diffusion of the pair of substitutional Cu and a vacancy on Ta sites along the (0001) twin boundary in WC-type TaN by DFT-r2SCAN (remark: not checked against measurements; not relaxed in its magnetic state) → energy change on moving the defect from bulk TaN to the boundary (negative if energetically favourable) -1.35 eV